Relaxed structures from a DFT study of one Ar atom in amorphous TiSi2O6

They can include metastable forms, forms that only their symmetry keeps from distorting, and reference structures, such as a clean host or a free molecule. Many lattices were held, and may come from another functional. Learned potentials proposed many of the starting structures, and made any amorphous part.

A cell of the film with one added Ar (1 Ar, 72 O, 24 Si and 12 Ti atoms), relaxed in r2SCAN+rVV10:
109
Lattice="11.4199 -0.3749 0.1033 -0.3568 11.3142 0.1828 0.1033 0.1897 11.7594" pbc="T T T"
O 1.325 9.497 0.293
O 3.015 7.431 0.447
O 0.263 4.134 0.548
O 7.25 3.677 0.58
O 6.154 10.813 0.675
O 4.282 0.79 0.78
O 10.226 7.198 0.764
Si 2.747 8.974 0.835
O 9.506 9.69 0.766
O 9.117 1.121 0.956
Si 3.586 2.205 1.013
O 4.625 3.289 1.713
O 5.151 6.002 1.685
O 7.795 6.9 1.798
O 2.323 1.95 1.991
Si 0.6 4.674 2.038
Ti 9.208 10.91 2.009
Ti 6.759 3.02 2.142
O 2.184 5.165 2.06
Si 6.251 11.023 2.293
O 6.44 1.286 2.418
Ti 9.639 6.664 2.422
O 2.792 9.161 2.433
O 10.897 5.353 2.594
Ti 3.813 4.761 2.776
O 7.678 10.47 2.824
O 10.927 -0.093 2.981
O 8.434 3.041 3.048
Ti 6.647 6.365 3.002
O 5.096 10.213 3.027
O 0.547 3.457 3.127
Si 1.879 2.583 3.428
O 6.374 4.356 3.509
O 10.172 7.93 3.594
Si 3.652 9.838 3.63
O 3.125 3.497 3.92
O 8.441 5.819 3.9
O 4.391 5.823 4.148
O 6.379 7.756 4.13
O 2.869 11.095 4.232
Ti 8.05 4.135 4.365
Ti 0.183 0.201 4.506
O 1.532 1.496 4.587
O 3.993 8.759 4.798
Ar 7.607 0.85 5.12
Si 10.672 8.054 5.134
O 0.113 9.805 5.134
Si 5.432 8.232 5.365
O 0.258 7.239 5.485
Ti 3.226 0.629 5.745
O 10.427 0.386 5.818
Si 4.14 5.768 5.759
O 2.561 5.987 5.937
O 4.919 0.171 6.11
O 8.362 3.637 6.093
O 9.371 8.128 6.125
O 5.065 6.972 6.329
O 6.149 9.375 6.271
O 4.639 4.423 6.482
O 3.112 2.276 6.559
Si 1.414 6.902 6.58
O 2.059 10.835 7.086
O 2.067 8.228 7.205
Si 5.36 10.426 7.24
Si 10.175 0.39 7.419
Si 4.133 3.182 7.394
Si 8.82 3.257 7.587
O 9.199 1.669 7.705
O 5.404 2.268 7.805
O 0.774 6.009 7.751
Ti 9.035 8.391 7.882
Si 2.582 9.553 7.949
O 6.762 -0.087 8.011
O 9.968 4.301 8.04
O 0.153 1.151 8.072
O 4.202 9.611 8.059
O 9.315 10.225 8.062
O 10.06 7.009 8.529
O 7.412 7.826 8.514
Si 10.795 5.566 8.634
O 7.613 3.348 8.66
O 3.472 3.741 8.782
Ti 6.464 1.439 8.98
O 1.97 9.571 9.439
Si 0.242 1.456 9.657
O 0.56 3.004 10.028
O 5.248 0.627 10.072
Si 7.325 7.34 10.08
O 11.145 5.212 10.182
O 7.589 5.725 10.214
O 1.276 0.423 10.334
O 10.168 0.764 10.344
O 5.631 3.475 10.292
Si 4.054 3.902 10.277
O 7.657 1.728 10.543
Ti 7.38 3.952 10.486
O 10.93 9.051 10.45
Si 0.963 10.11 10.564
O 4.013 5.435 10.782
O 5.907 7.634 10.814
O 8.499 8.215 10.765
Si 11.178 3.798 10.94
O 9.598 3.277 10.971
Si 9.131 1.687 11.156
O 3.228 2.998 11.339
Si 9.839 8.589 11.57
Si 4.822 11.301 11.72
Ti 4.64 6.768 11.792
O 4.004 9.924 11.754

A cell of the film with one added Ar (1 Ar, 72 O, 24 Si and 12 Ti atoms), relaxed in r2SCAN+rVV10:
109
Lattice="11.4199 -0.3749 0.1033 -0.3568 11.3142 0.1828 0.1033 0.1897 11.7594" pbc="T T T"
O 0.283 3.999 0.512
O 6.259 10.796 0.49
O 4.389 0.771 0.656
O 7.31 3.609 0.691
O 3.143 7.585 0.685
Si 2.824 9.167 0.719
O 9.761 9.753 0.723
O 10.245 7.21 0.811
O 9.159 1.12 0.937
Si 3.613 2.125 0.972
O 4.65 3.164 1.737
O 5.141 5.86 1.701
O 7.804 6.812 1.781
O 2.333 1.806 1.913
Si 0.586 4.521 2.012
O 2.187 4.971 2.021
Ti 9.344 10.927 1.969
Si 6.392 10.927 2.115
Ti 6.725 2.911 2.189
O 2.802 9.719 2.231
O 6.518 1.147 2.367
Ti 9.627 6.563 2.421
O 10.862 5.199 2.534
O 7.806 10.367 2.668
Ti 3.798 4.617 2.801
O 5.274 10.022 2.789
Ti 6.637 6.273 2.973
O 10.967 -0.114 3.052
O 0.541 3.285 3.082
O 8.358 2.898 3.2
Ar 1.622 7.468 3.331
Si 1.876 2.399 3.363
Si 3.806 10.088 3.446
O 6.294 4.284 3.546
O 10.083 7.802 3.663
O 3.705 0.179 3.869
O 3.106 3.314 3.902
O 8.4 5.713 3.877
O 4.227 5.752 4.147
O 6.27 7.656 4.077
Ti 7.955 4.064 4.428
Ti 0.051 0.184 4.631
O 1.536 1.327 4.554
O 3.958 8.958 4.621
Si 10.478 7.988 5.226
Si 5.319 8.284 5.242
O -0.123 9.769 5.252
Ti 3.372 0.749 5.637
O 0.029 7.19 5.691
O 10.18 0.466 5.797
Si 3.998 5.794 5.754
O 2.401 5.908 5.952
O 5.045 0.291 6.1
O 6.123 9.381 6.143
O 8.304 3.615 6.159
O 4.822 7.1 6.239
O 9.139 8.066 6.163
O 4.62 4.526 6.526
O 3.202 2.313 6.581
Si 1.331 6.902 6.626
O 2.127 10.846 6.815
O 2.092 8.253 7.024
Si 5.407 10.446 7.154
Si 9.991 0.403 7.408
Si 4.204 3.24 7.425
Si 8.795 3.309 7.65
Si 2.594 9.593 7.75
O 8.984 1.66 7.805
O 5.534 2.382 7.79
O 0.802 6.125 7.927
Ti 8.926 8.373 7.931
O 4.207 9.655 7.94
O 10.039 4.276 8.022
O 11.429 0.825 8.075
O 9.229 10.215 8.059
O 6.49 11.184 8.111
O 9.954 6.978 8.549
O 7.633 3.5 8.747
Si 10.769 5.583 8.688
O 7.343 7.837 8.656
O 3.524 3.757 8.812
Ti 6.63 1.446 8.852
O 1.907 9.63 9.204
Si 0.172 1.464 9.561
O 5.35 0.725 9.929
O 0.519 3.005 9.936
O 1.21 0.407 10.183
O 11.087 5.218 10.24
Si 7.341 7.357 10.23
O 10.116 0.77 10.291
Si 4.008 4 10.329
O 5.618 3.764 10.433
O 7.715 5.774 10.384
O 10.936 8.96 10.366
Si 0.946 10.096 10.394
O 7.635 1.782 10.541
Ti 7.386 4.008 10.587
O 3.768 5.52 10.834
Si 11.165 3.768 10.919
O 8.481 8.304 10.885
O 9.588 3.275 10.971
O 5.903 7.571 10.951
Si 9.113 1.696 11.145
O 3.241 2.993 11.34
Si 5.282 0.017 11.365
O 4.05 9.986 11.493
Si 9.906 8.593 11.581
O 1.487 9.673 11.848
Ti 4.587 6.742 11.88

A cell of the film with one added Ar (1 Ar, 72 O, 24 Si and 12 Ti atoms), relaxed in r2SCAN+rVV10:
109
Lattice="11.4199 -0.3749 0.1033 -0.3568 11.3142 0.1828 0.1033 0.1897 11.7594" pbc="T T T"
Ti 4.495 6.478 0.162
O 1.387 9.511 0.213
O 0.327 4.22 0.529
O 3.038 7.45 0.522
O 7.364 3.639 0.627
O 10.181 7.295 0.811
Si 2.789 9.011 0.821
O 9.407 9.775 0.795
O 6.196 10.89 0.839
O 4.289 0.729 0.933
O 8.925 1.285 1.073
Si 3.472 2.097 1.099
O 4.378 3.293 1.732
O 5.128 5.94 1.803
O 7.774 6.7 1.837
O 2.191 1.816 2.053
Si 0.576 4.718 2.056
Ti 9.137 10.987 2.053
Ti 7.451 2.826 2.197
O 2.135 5.226 2.185
Ti 9.598 6.702 2.444
O 2.774 9.271 2.408
Si 6.246 11.089 2.464
O 10.851 5.386 2.59
O 6.534 1.348 2.65
Ti 3.754 4.651 2.818
O 10.846 -0.026 3.014
O 7.688 10.523 2.976
O 0.463 3.457 3.093
Ti 6.63 6.218 3.082
O 8.98 3.034 3.206
O 5.074 10.29 3.163
Si 1.75 2.54 3.448
O 6.758 4.154 3.408
O 10.061 8.041 3.578
Si 3.589 9.897 3.655
O 2.996 3.424 3.976
O 8.495 5.893 4.077
O 6.312 7.726 4.055
O 4.646 5.509 4.239
O 2.783 11.131 4.268
Ti 8.329 4.159 4.434
Ti 11.406 -0.11 4.701
O 1.371 1.508 4.658
O 3.918 8.742 4.757
Si 10.562 8.091 5.119
O -0.06 9.876 5.208
O 0.2 7.274 5.337
Si 5.389 8.254 5.29
Ti 3.159 0.738 5.742
Si 4.171 5.75 5.778
O 2.585 6.097 5.769
O 10.177 0.448 5.879
O 4.882 0.292 6.046
O 8.338 3.54 6.14
O 9.29 8.085 6.151
O 6.082 9.443 6.164
O 5.074 7.003 6.276
Si 1.378 6.949 6.415
O 3.032 2.346 6.646
O 4.539 4.505 6.718
O 1.923 8.333 7.027
Si 5.289 10.491 7.136
O 1.98 10.941 7.064
Si 9.995 0.378 7.492
Si 4.038 3.21 7.542
O 0.726 6.021 7.567
Si 8.746 3.251 7.666
Si 2.487 9.601 7.839
O 8.998 1.631 7.872
O 5.301 2.267 7.94
Ti 8.973 8.344 7.913
O 4.11 9.671 7.923
O 6.689 -0.075 7.952
O 9.951 4.26 8.061
O 9.206 10.188 8.115
O 11.395 0.791 8.226
O 10.044 6.983 8.531
Si 10.814 5.551 8.571
O 7.368 7.773 8.577
O 7.51 3.436 8.684
O 3.383 3.729 8.944
Ar 3.66 6.865 8.876
Ti 6.479 1.428 8.978
O 1.884 9.537 9.335
Si 0.216 1.466 9.695
O 0.591 3.008 10.025
O 11.266 5.213 10.097
O 5.355 0.652 10.187
Si 7.312 7.3 10.155
O 1.301 0.422 10.256
O 7.673 5.715 10.286
O 5.569 3.555 10.429
Si 3.952 3.811 10.449
O 7.699 1.802 10.533
Ti 7.318 3.962 10.543
O 10.881 9.115 10.49
Si 0.954 10.112 10.512
O 10.217 0.798 10.568
O 8.444 8.262 10.809
Si 11.247 3.836 10.923
O 5.885 7.48 10.906
O 9.669 3.334 11.004
Si 9.135 1.786 11.232
O 3.813 5.257 11.152
O 3.153 2.743 11.36
Si 9.782 8.668 11.605
O 4.096 9.921 11.771
Si 4.879 11.321 11.831

A cell of the film with one added Ar (1 Ar, 72 O, 24 Si and 12 Ti atoms), relaxed in r2SCAN+rVV10:
109
Lattice="11.795 0.0352 -0.0403 0.0325 11.7829 0.3446 -0.0397 0.3433 11.582" pbc="T T T"
O 5.92 0.822 0.173
Si 5.576 5.551 0.358
Si 4.364 0.481 0.529
O 3.552 1.858 0.469
Ar 8.677 8.589 0.676
Si 7.37 0.389 0.775
O 10.916 1.562 0.819
Si 9.539 2.376 0.835
Si 0.115 0.23 0.945
O 4.598 4.481 1.047
O 1.7 4.179 1.062
O 3.002 7.278 1.142
O 0.425 7.858 1.086
O 9.639 3.856 1.446
O 8.258 1.594 1.458
Ti 3.289 3.314 1.502
O 6.107 6.565 1.518
O 1.387 0.538 1.913
O 11.069 10.847 1.919
O 10.823 6.067 2.249
O 7.06 11.118 2.304
O 4.462 11.637 2.406
Si 11.735 7.368 2.514
Si 9.688 4.987 2.61
O 8.27 5.719 2.733
O 2.678 9.571 2.758
Ti 2.857 7.818 2.888
Si 6.765 6.241 2.966
O 3.407 2.719 3.151
O 10.892 8.548 3.224
Si 5.78 11.267 3.319
O 1.293 7.045 3.406
Si 11.073 10.15 3.393
Ti 2.179 11.197 3.49
O 5.858 5.12 3.7
O 6.822 7.563 3.918
O 6 0.695 4.015
O 10.064 4.251 3.998
O 4.234 7.559 4.027
O 5.55 9.885 4.08
O 0.638 10.542 4.212
O 9.819 10.652 4.252
O 3.073 0.258 4.402
O 7.12 3.039 4.551
Si 5.542 8.344 4.553
O 8.498 0.841 4.918
Ti 3.339 2.033 4.908
Si 7.032 1.487 5.005
Si 5.962 4.119 4.963
O 1.663 2.579 5.279
O 4.629 3.333 5.382
Si 10.371 4.82 5.47
O 11.251 6.22 5.453
Si 9.346 11.29 5.64
O 9.078 5.491 6.215
O 5.551 8.311 6.168
O 6.42 4.981 6.273
O 11.068 3.686 6.364
O 8.382 10.204 6.359
O 6.485 1.429 6.511
O 10.583 11.684 6.598
O 3.704 1.294 6.782
Ti 0.867 2.907 6.836
Ti 10.353 7.087 6.791
O 4.312 10.444 7.14
O 8.453 7.685 7.223
O 11.021 8.712 7.264
Ti 7.515 5.849 7.374
Si 5.205 9.159 7.514
Si 11.034 0.341 7.734
O 0.436 1.372 7.702
Si 8.148 9.264 7.655
O 2.002 3.959 7.756
Ti 5.502 1.924 7.975
Si 3.8 11.718 8.007
O 10.867 6.182 8.249
O 6.649 9.522 8.166
O 9.764 0.999 8.513
O 3.742 5.82 8.468
O 6.31 6.58 8.531
O 4.486 3.311 8.62
O 4.382 8.31 8.617
O 4.97 0.371 8.704
Si 3.233 4.31 8.742
O 8.174 4.712 8.658
Si 10.796 9.351 8.767
O 9.183 9.652 8.841
O 11.553 10.783 8.887
O 2.497 11.365 8.891
O 7.046 2.104 9.058
Si 4.82 6.83 9.11
Ti 8.526 1.49 9.703
O 11.247 8.305 9.896
Ti 11.092 6.444 10.003
O 2.623 4.291 10.256
Ti 8.34 4.805 10.415
O 11.735 4.728 10.492
Ti 2.089 11.04 10.625
O 9.426 6.195 10.689
O 4.841 6.711 10.726
O 9.074 3.012 10.819
O 1.985 9.25 10.837
O 1.373 6.61 10.855
Si 1.423 4.939 11.11
O 6.821 5.087 11.308
O 0.688 11.942 11.414
O 8.263 12.09 11.408
O 3.576 11.531 11.531
Si 1.708 7.962 11.751

A cell of the film with one added Ar (1 Ar, 72 O, 24 Si and 12 Ti atoms), relaxed in r2SCAN+rVV10:
109
Lattice="11.795 0.0352 -0.0403 0.0325 11.7829 0.3446 -0.0397 0.3433 11.582" pbc="T T T"
O 5.942 0.815 0.183
Si 5.578 5.53 0.363
Si 4.384 0.477 0.533
O 3.57 1.854 0.467
Si 7.391 0.395 0.797
O 10.931 1.574 0.821
Si 9.552 2.385 0.839
Si 0.129 0.241 0.943
O 1.704 4.174 1.058
O 4.601 4.466 1.06
O 3.005 7.272 1.137
O 0.429 7.859 1.079
O 9.65 3.868 1.443
O 8.272 1.609 1.473
Ti 3.288 3.302 1.504
O 6.113 6.546 1.518
O 1.398 0.547 1.914
O 11.082 10.856 1.908
O 10.828 6.073 2.253
O 7.083 11.138 2.339
O 4.477 11.637 2.411
Si 11.735 7.378 2.509
Si 9.695 4.992 2.612
O 8.276 5.72 2.74
O 2.691 9.578 2.736
Ti 2.858 7.825 2.877
Si 6.768 6.236 2.97
O 3.408 2.705 3.152
O 10.879 8.558 3.204
Si 5.789 11.273 3.336
O 1.29 7.067 3.408
Si 11.079 10.158 3.381
Ti 2.19 11.196 3.485
O 5.861 5.121 3.712
O 6.823 7.564 3.914
O 5.991 0.699 4.04
O 10.071 4.25 3.998
O 4.235 7.561 4.013
O 5.558 9.886 4.091
O 0.65 10.531 4.2
O 9.834 10.677 4.242
O 3.081 0.245 4.405
Si 5.541 8.341 4.55
O 7.122 3.041 4.561
O 8.497 0.842 4.924
Ti 3.347 2.022 4.911
Si 7.034 1.491 5.019
Si 5.962 4.118 4.973
O 1.669 2.562 5.28
O 4.628 3.332 5.384
Si 10.376 4.816 5.471
O 11.254 6.217 5.456
Si 9.356 11.296 5.635
O 9.082 5.483 6.218
O 5.536 8.291 6.165
O 6.419 4.977 6.286
O 8.402 10.194 6.343
O 11.075 3.681 6.362
O 6.496 1.438 6.53
O 10.588 11.691 6.599
O 3.715 1.284 6.785
Ti 0.873 2.9 6.834
Ti 10.357 7.083 6.793
O 4.303 10.429 7.139
O 8.456 7.679 7.216
O 11.024 8.709 7.264
Ti 7.523 5.842 7.381
Si 5.203 9.147 7.509
Si 8.155 9.261 7.641
Si 11.036 0.343 7.738
O 0.44 1.372 7.71
O 2.012 3.955 7.746
Ti 5.51 1.911 7.994
Si 3.805 11.707 8.008
O 6.652 9.524 8.134
O 10.865 6.182 8.257
O 9.766 1.001 8.518
O 3.757 5.808 8.459
O 6.325 6.578 8.544
O 4.486 3.296 8.631
O 4.396 8.301 8.627
O 4.978 0.349 8.706
Si 3.238 4.303 8.739
O 8.183 4.706 8.665
Si 10.796 9.352 8.765
O 9.181 9.649 8.835
O 11.552 10.784 8.887
O 2.501 11.364 8.895
O 7.047 2.089 9.084
Si 4.83 6.817 9.114
Ti 8.537 1.487 9.719
O 11.248 8.309 9.897
Ti 11.088 6.45 10.011
O 2.617 4.291 10.248
Ti 8.348 4.809 10.423
O 11.729 4.733 10.499
Ti 2.103 11.043 10.63
O 9.42 6.212 10.697
O 4.835 6.68 10.728
O 9.085 3.017 10.824
O 1.994 9.252 10.836
O 1.375 6.61 10.85
Si 1.422 4.939 11.108
O 6.824 5.069 11.312
Ar 6.352 9.522 11.315
O 0.704 11.954 11.412
O 8.298 12.098 11.438
O 3.592 11.53 11.535
Si 1.712 7.962 11.745

A cell of the film with one added Ar (1 Ar, 72 O, 24 Si and 12 Ti atoms), relaxed in r2SCAN+rVV10:
109
Lattice="11.795 0.0352 -0.0403 0.0325 11.7829 0.3446 -0.0397 0.3433 11.582" pbc="T T T"
O 5.926 0.812 0.176
Si 5.589 5.552 0.374
Si 4.369 0.478 0.531
O 3.564 1.86 0.471
Si 7.375 0.375 0.777
O 10.92 1.562 0.827
Si 9.538 2.369 0.841
Si 0.117 0.229 0.949
O 1.706 4.183 1.056
O 4.607 4.486 1.062
O 3.006 7.277 1.134
O 0.426 7.848 1.072
O 9.629 3.852 1.449
O 8.262 1.579 1.464
Ti 3.293 3.317 1.502
O 6.124 6.57 1.529
O 1.39 0.533 1.916
O 11.07 10.846 1.919
O 10.834 6.053 2.242
O 7.062 11.104 2.305
O 4.464 11.632 2.407
Si 11.739 7.359 2.502
Si 9.693 4.984 2.611
O 8.283 5.729 2.741
O 2.687 9.566 2.754
Ti 2.865 7.814 2.88
Si 6.777 6.246 2.98
O 3.399 2.718 3.149
O 10.889 8.54 3.204
Si 5.783 11.262 3.32
O 1.298 7.039 3.392
Si 11.075 10.14 3.389
Ti 2.183 11.189 3.49
O 5.875 5.122 3.713
O 6.836 7.566 3.937
O 6.002 0.697 4.008
O 10.065 4.248 4.001
O 4.254 7.55 4.003
O 5.554 9.885 4.092
O 0.643 10.525 4.207
O 9.827 10.642 4.257
O 3.074 0.254 4.404
O 7.128 3.036 4.561
Si 5.545 8.342 4.559
O 8.497 0.831 4.915
Ti 3.338 2.031 4.906
Si 7.034 1.481 5.006
Si 5.969 4.115 4.972
O 1.661 2.577 5.278
O 4.632 3.328 5.377
O 11.232 6.234 5.446
Si 10.367 4.825 5.471
Si 9.352 11.286 5.641
O 9.072 5.485 6.224
O 5.532 8.305 6.175
O 6.418 4.966 6.292
O 11.076 3.699 6.366
Ar 2.101 7.967 6.449
O 8.392 10.2 6.365
O 6.481 1.417 6.511
O 10.587 11.695 6.596
O 3.7 1.296 6.782
Ti 0.872 2.913 6.835
Ti 10.337 7.093 6.793
O 4.31 10.447 7.147
O 8.442 7.682 7.232
O 10.982 8.727 7.262
Ti 7.514 5.841 7.389
Si 5.202 9.161 7.521
Si 11.034 0.35 7.733
O 0.435 1.382 7.707
O 2.011 3.975 7.741
Si 8.147 9.265 7.662
Ti 5.502 1.924 7.973
Si 3.796 11.721 8.01
O 10.868 6.193 8.25
O 6.647 9.53 8.161
O 9.763 1.007 8.512
O 3.745 5.83 8.484
O 6.313 6.578 8.543
O 4.49 3.317 8.611
O 4.398 8.321 8.646
O 4.963 0.377 8.709
Si 3.237 4.316 8.738
O 8.182 4.717 8.68
Si 10.784 9.361 8.771
O 9.171 9.653 8.859
O 11.546 10.79 8.885
O 2.49 11.368 8.891
O 7.045 2.099 9.057
Si 4.828 6.835 9.128
Ti 8.524 1.486 9.707
O 11.255 8.314 9.89
Ti 11.095 6.455 10.004
O 2.619 4.282 10.248
Ti 8.356 4.813 10.437
O 11.732 4.736 10.493
Ti 2.09 11.043 10.626
O 9.432 6.216 10.702
O 4.852 6.711 10.742
O 9.073 3.006 10.826
O 1.384 6.61 10.841
O 1.989 9.252 10.833
Si 1.424 4.94 11.104
O 6.833 5.087 11.324
O 0.688 11.943 11.416
O 8.269 12.079 11.41
O 3.576 11.534 11.532
Si 1.713 7.961 11.742

A cell of the film with one added Ar (1 Ar, 72 O, 24 Si and 12 Ti atoms), relaxed in r2SCAN+rVV10:
109
Lattice="11.795 0.0352 -0.0403 0.0325 11.7829 0.3446 -0.0397 0.3433 11.582" pbc="T T T"
O 5.931 0.815 0.176
Si 5.599 5.56 0.389
Si 4.373 0.493 0.542
O 3.572 1.878 0.499
Si 7.379 0.391 0.788
O 10.916 1.583 0.826
Si 9.535 2.388 0.841
Si 0.112 0.252 0.943
O 0.403 7.865 1.029
O 1.686 4.224 1.11
O 4.598 4.519 1.089
O 2.996 7.32 1.073
O 9.627 3.872 1.444
O 8.256 1.607 1.466
Ti 3.283 3.343 1.515
O 6.161 6.574 1.532
O 1.376 0.567 1.918
O 11.066 10.866 1.907
O 10.846 6.061 2.232
O 7.072 11.136 2.33
O 4.474 11.645 2.416
Si 11.735 7.383 2.466
Si 9.711 4.992 2.615
O 2.665 9.621 2.686
O 8.305 5.736 2.776
Ti 2.866 7.871 2.808
Si 6.8 6.264 2.99
O 3.396 2.74 3.16
O 10.872 8.552 3.169
O 1.305 7.098 3.344
Si 5.789 11.3 3.339
Si 11.064 10.149 3.371
Ti 2.164 11.213 3.483
O 5.884 5.153 3.731
O 4.286 7.626 3.887
O 6.861 7.597 3.928
O 5.987 0.749 4.017
O 10.098 4.24 3.993
O 5.588 9.933 4.135
O 0.631 10.528 4.196
O 9.813 10.637 4.241
O 3.063 0.264 4.4
Si 5.561 8.371 4.529
O 7.154 3.065 4.568
O 8.493 0.831 4.891
Ti 3.363 2.033 4.91
Si 7.045 1.509 5.009
Si 5.982 4.131 4.977
O 1.706 2.603 5.323
O 4.657 3.324 5.378
O 11.229 6.238 5.431
Si 10.381 4.817 5.467
Si 9.33 11.277 5.624
Ar 2.609 6.04 5.833
O 5.491 8.263 6.141
O 9.078 5.464 6.219
O 6.409 4.979 6.306
O 8.361 10.194 6.342
O 11.103 3.709 6.373
O 6.521 1.442 6.523
O 10.562 11.667 6.59
O 3.751 1.268 6.775
Ti 10.341 7.084 6.782
Ti 0.882 2.901 6.87
O 4.26 10.389 7.135
O 8.443 7.672 7.203
O 11.005 8.709 7.255
Ti 7.528 5.829 7.39
Si 5.167 9.107 7.494
Si 8.125 9.25 7.635
Si 11.017 0.328 7.722
O 0.424 1.349 7.682
O 2.004 3.878 7.88
Ti 5.515 1.872 7.993
Si 3.806 11.687 7.996
O 6.616 9.485 8.127
O 10.866 6.174 8.239
O 9.757 0.996 8.508
O 3.799 5.727 8.562
O 6.34 6.572 8.561
O 4.363 8.246 8.602
O 5.001 0.294 8.682
O 4.48 3.21 8.71
O 8.177 4.68 8.668
Si 3.251 4.235 8.843
Si 10.773 9.345 8.758
O 9.157 9.641 8.824
O 11.531 10.775 8.882
O 2.493 11.399 8.889
O 7.048 2.064 9.085
Si 4.848 6.796 9.144
Ti 8.539 1.476 9.721
O 11.227 8.297 9.883
Ti 11.083 6.437 9.994
O 2.63 4.262 10.351
Ti 8.336 4.802 10.425
O 11.727 4.729 10.521
Ti 2.089 11.071 10.621
O 9.414 6.203 10.681
O 9.076 3.013 10.823
O 1.372 6.612 10.821
O 4.884 6.738 10.761
O 1.96 9.277 10.786
Si 1.41 4.95 11.147
O 6.82 5.063 11.33
O 0.688 11.973 11.411
O 8.285 12.08 11.434
O 3.573 11.557 11.537
Si 1.688 7.984 11.694

A cell of the film with one added Ar (1 Ar, 72 O, 24 Si and 12 Ti atoms), relaxed in r2SCAN+rVV10:
109
Lattice="11.795 0.0352 -0.0403 0.0325 11.7829 0.3446 -0.0397 0.3433 11.582" pbc="T T T"
O 5.945 0.82 0.214
Si 5.565 5.56 0.367
Si 4.385 0.469 0.547
O 3.57 1.844 0.475
O 10.949 1.526 0.725
Si 7.396 0.377 0.81
Si 9.58 2.354 0.834
Si 0.119 0.176 0.925
O 1.699 4.164 1.114
O 4.597 4.49 1.067
O 0.501 7.913 1.097
O 3.05 7.251 1.161
O 8.312 1.568 1.483
Ti 3.301 3.302 1.507
O 9.698 3.821 1.472
O 6.099 6.587 1.514
O 1.409 0.464 1.876
O 11.028 10.85 1.94
O 10.887 6.059 2.159
O 7.077 11.121 2.35
O 4.469 11.62 2.423
Si 11.775 7.366 2.489
Si 9.725 5.022 2.562
O 8.314 5.777 2.617
O 2.74 9.53 2.796
Si 6.807 6.251 2.937
Ti 2.893 7.777 2.912
O 3.421 2.693 3.147
O 10.884 8.513 3.188
Si 5.781 11.253 3.346
O 1.309 7.025 3.411
Si 11.063 10.111 3.395
Ti 2.192 11.158 3.489
O 5.956 5.09 3.674
Ar 11.166 1.713 3.789
O 6.855 7.554 3.917
O 10.049 4.379 4.001
O 5.963 0.679 4.059
O 4.268 7.514 4.059
O 5.557 9.861 4.092
O 0.647 10.483 4.188
O 9.82 10.554 4.303
O 3.033 0.256 4.412
O 7.176 2.996 4.554
Si 5.572 8.32 4.566
O 8.466 0.746 4.923
Ti 3.385 2.025 4.912
Si 6.03 4.097 4.945
Si 7.034 1.453 5.029
O 1.758 2.657 5.334
O 4.688 3.318 5.35
Si 10.39 4.879 5.481
O 11.275 6.272 5.506
Si 9.326 11.213 5.672
O 5.6 8.297 6.183
O 11.091 3.71 6.327
O 6.466 4.961 6.259
O 9.104 5.516 6.259
O 8.359 10.143 6.406
O 6.511 1.436 6.544
O 10.549 11.628 6.638
O 3.75 1.277 6.781
Ti 0.87 2.916 6.85
Ti 10.368 7.092 6.864
O 4.34 10.427 7.141
O 8.463 7.66 7.32
O 11.016 8.722 7.329
Ti 7.52 5.836 7.398
Si 5.216 9.133 7.527
Si 11.024 0.328 7.75
O 0.425 1.354 7.661
Si 8.142 9.238 7.729
O 1.958 3.937 7.847
Ti 5.509 1.915 8
Si 3.828 11.701 8.007
O 6.638 9.485 8.232
O 10.904 6.176 8.309
O 9.767 1.012 8.532
O 3.707 5.792 8.5
O 6.278 6.54 8.53
O 4.465 3.285 8.649
O 4.358 8.279 8.598
O 4.99 0.351 8.715
O 8.179 4.704 8.68
Si 3.214 4.283 8.799
Si 10.791 9.359 8.83
O 9.176 9.659 8.904
O 11.551 10.791 8.928
O 2.518 11.356 8.886
O 7.044 2.099 9.094
Si 4.795 6.806 9.114
Ti 8.526 1.478 9.73
O 11.243 8.311 9.957
Ti 11.094 6.446 10.063
O 2.625 4.271 10.322
Ti 8.333 4.802 10.439
O 11.726 4.726 10.554
Ti 2.133 11.005 10.622
O 9.416 6.192 10.728
O 4.826 6.71 10.731
O 9.064 3.01 10.837
O 2.071 9.209 10.811
O 1.383 6.594 10.897
Si 1.418 4.926 11.164
O 6.809 5.09 11.319
O 0.7 11.845 11.41
O 8.272 12.07 11.432
O 3.608 11.519 11.537
Si 1.769 7.953 11.761
